tetragonal Ni$_{2}$O(PO$_{4}$) in I4$_{1}$/amd, tetragonal, (103)-oriented surface, outermost layer O, subsurface P by r2SCAN → work function 7.49 eV
Ca2Rh4ZnGa3 in P-4m2, (001) surface, ending in half a plane of Ca over Ga by r2SCAN → work function 2.65 eV